r²SCAN+rVV10 gives K2HgSnTe4 [I-42m] a G-modulus of 13 GPa and a Young's modulus (Y) of 32 GPa.
DFT-r2SCAN predicts that W4VC4N [P3m1] has a G-modulus of 278 GPa and a Young's modulus (Y) of 674 GPa.
DFT-r2SCAN gives ScCN2F [P2/m] a G-modulus of 27 GPa and a Young's modulus (Y) of 71 GPa.
DFT-r2SCAN predicts that AlB2-type YB2 [P6/mmm] has a G-modulus of 158 GPa and a Young's modulus (Y) of 360 GPa.
DFT-r2SCAN predicts that NbMg2B6 [P6/mmm] (non-spin-polarized) has a G-modulus of 156 GPa and a Young's modulus (Y) of 366 GPa.
DFT-PBE predicts that Rh11Sm2 [P-3m1] has a G-modulus of 67 GPa and a Young's modulus (Y) of 178 GPa.
r²SCAN+rVV10 gives Tc3Nb3Cs2S6 [Pm] a G-modulus of 19 GPa and a Young's modulus (Y) of 50 GPa.
r²SCAN+rVV10 gives Si6C8N3F15 [P-3] a G-modulus of 33 GPa and a Young's modulus (Y) of 83 GPa.